Calculated properties

When a neutral Zr antisite on the Ba site (Zr(Ba)) (site 2 of 2) in trigonal TaZr₂Ba₃O₉ [P3̄m1, No. 164] (30-atom cell) is calculated with DFT-LDA, the DOS within ~0.4 eV of E_F is 0.268 states/eV per atom. When NbWSe3Te [P3m1] is calculated with HSE06 hybrid DFT, the DOS within ~0.4 eV of E_F is 0.404 states/eV per atom. We ran HSE06 hybrid DFT on Zn substituting for Au (site 1 of 3) in Y4Au3Al [Pmm2] (1 in 12) and found that its DOS within ~0.4 eV of E_F is 0.660 states/eV per atom. We ran r2SCAN meta-GGA on Mo incorporated on the Sb sublattice (Mo(Sb)) in famatinite-type Cu₃SbSe₄ (1 in 4) (remark: doubtful: the average over energy may be far from the value at the Fermi level itself, and can even change the other way) and found that its DOS within ~0.4 eV of E_F is 0.322 states/eV per atom. When monoclinic Pt₆Te₇I [Cm, No. 8] (close pair) is calculated with HISS, the DOS within ~0.4 eV of E_F is 0.243 states/eV per atom. We ran HSE06+D3(BJ) on a neutral Pt-site vacancy (V(Pt)) (site 2 of 3) in trigonal Pt₃SnZrSe₁₀ [P3m1, No. 156] (45-atom cell) and found that its DOS within ~0.4 eV of E_F is 0.227 states/eV per atom. When trigonal MoTiSeTe₃ [P3m1, No. 156] is calculated with TM, the DOS within ~0.4 eV of E_F is 0.436 states/eV per atom. When tetragonal AlGa₄Zn₃Ca₂ [P4̄m2, No. 115] is calculated with HSE06 hybrid DFT (remark: doubtful), the DOS within ~0.4 eV of E_F is 0.243 states/eV per atom. When Bi substituting for As in Sc4Sb2AsTe [P2/m] (1 in 4) is calculated with HSE12s, the DOS within ~0.4 eV of E_F is 0.269 states/eV per atom. We ran r2SCAN meta-GGA on a neutral Al-site vacancy (V(Al)) (8-fold site) in tetragonal Al₃Cu₂Ru [P4/mmm, No. 123] (24-atom cell) (remark: doubtful) and found that its DOS within ~0.4 eV of E_F is 0.268 states/eV per atom. We ran r2SCAN meta-GGA on triclinic CdPd₂ [P1̄, No. 2] and found that its DOS within ~0.4 eV of E_F is 0.439 states/eV per atom. When Mg substituting for Ag in Co3Ag [P-6m2] (1 in 9) is calculated with DFT (PBEsol), the DOS within ~0.4 eV of E_F is 0.978 states/eV per atom, the spin polarization near the Fermi level is -54.04 %, the total spin moment m_s of the cell is 41.29 μB and the maximum local spin moment is 1.639 μB. When W incorporated on the Zr sublattice (W(Zr)) in monoclinic ZrLaTe₃ [C2/m, No. 12] (1 in 6) is calculated with r²SCAN+D3(BJ)-ATM, the DOS within ~0.4 eV of E_F is 0.386 states/eV per atom. We ran HSE06 hybrid DFT on Au substituting for Pd (next to 1 As) in V2Pd8As [P-1] (1 in 24) and found that its DOS within ~0.4 eV of E_F is 0.379 states/eV per atom. We ran r²SCAN+rVV10 on a neutral Ga-on-Sn antisite in Y6GaSn2 [P-62m] (27-atom cell) and found that its DOS within ~0.4 eV of E_F is 1.204 states/eV per atom. When Sc incorporated on the Hf sublattice (Sc(Hf)) (next to 6 Au and 4 Rh) in tetragonal Au₃RhHf₂ [P4mm, No. 99] (1 in 8) is calculated with DFT-LDA, the DOS within ~0.4 eV of E_F is 0.459 states/eV per atom.